r²SCAN+rVV10 on r²SCAN geometries run on interstitial Cu in amorphous Hf₂Si₂O₅N₂, mean over cells' lowest sites (remark: not checked against measurements; a learned potential made the glass) finished: (2+/1+) defect level above the top of the valence band = 0.56 eV, (1+/1-) defect level above the top of the valence band = 2.37 eV
DD-RSH-CAM run on 2H-molybdenum(IV) sulfide [P6₃/mmc], Ge_{S} finished: (0/1-) defect level above the top of the valence band = 0.25 eV, (0/1-) defect level below the bottom of the conduction band = 1.22 eV, (1-/2-) defect level above the top of the valence band = 0.96 eV, (1-/2-) defect level below the bottom of the conduction band = 0.50 eV
hybrid DFT (HSE06) run on monoclinic zirconium oxide [P2₁/c], Te_{O}, on the O site with 4 Zr neighbours at a mean 2.21 Å, net spin 1 μB at charge +5 and 0 μB at charge +4, in a metastable form at charge +4 (remark: it has rearranged away from the named sites; one charge is never the lowest (negative U); an unsure charge correction) finished: (5+/4+) defect level above the top of the valence band = 1.33 eV, (5+/4+) defect level below the bottom of the conduction band = 3.96 eV
DD-RSH-CAM run on C [Fd-3m], Pt on C's site (remark: not converged with the cell's size; spin-orbit coupling matters here, and is left out; less sure for a partly filled d or f shell; a charge may not be stable) finished: (1-/2-) defect level above the top of the valence band = 5.46 eV, (1-/2-) defect level below the bottom of the conduction band = 0.10 eV